Simulation summary

B3 beryllium telluride by GGA-PBE -> atomic volume 22.7 Å^3/atom